| Compound | Space group | System | Method | Remark | Classical (Franck-Condon) emission energy for radiative electron capture at charge +2 [eV] |
|---|---|---|---|---|---|
| beta-Ga2O3 | C2/m | Na on Ga's site, on the Ga site with 6 O neighbours at a mean 2.00 Å, net spin 2 μB at charge +2 and 1 μB at charge +1 | DFT-r2SCAN | one charge would lose its carrier to a band; such energies were too low in their lab check | 2.43 |